crystal	symmetry	system	functional	remark	surface energy σ [J/m^2]
AlB2-type yttrium diboride(10-11)	P6/mmm, no. 191	15.9 Å thick	DFT (PBEsol)	-	1.9
Au4Cu3(100)	I4/mmm, no. 139	7.3 Å thick	DFT (r2SCAN)	-	1.2
Ba3Sr2In4	P-3m1	(10-11) surface, 13.8 Å film	WC	doubtful: it includes the strain energy of another functional's geometry	0.8
IrPSb(010)	P21/c, no. 14	12.3 Å thick	SevenNet-0 (machine-learned potential)	-	0.7
GaIr3Sc2(10-10)	P-3m1, no. 164	3.8 Å thick	r2SCAN+SOC	doubtful: it includes the strain energy of another functional's geometry	2.1
AuInLaZn2(100)	I-4m2, no. 119	8.7 Å thick	AM05	doubtful: it includes the strain energy of another functional's geometry	1.1
In2Pd3Zn(101)	P4/mmm, no. 123	12.0 Å thick	hybrid DFT (HSE06)	doubtful: it includes the strain energy of another functional's geometry	1.3
Cs2AgGaCl6	Fm-3m	(110) surface, 14.3 Å film	DFT (LDA)	doubtful: it includes the strain energy of another functional's geometry	0.3
bismuth trioxide(010)	Pbcn, no. 60	5.2 Å thick	DFT (LDA)	doubtful: it includes the strain energy of another functional's geometry	0.4
PtSrZn(10-10)	P-62m, no. 189	18.8 Å thick	DFT (r2SCAN)	-	0.9
GeInO3(10-10)	P-31m, no. 162	13.9 Å thick	SevenNet-0 (machine-learned potential)	-	0.8
Cu2GaNi3(100)	Cmmm, no. 65	7.3 Å thick	DFT (r2SCAN)	-	2.0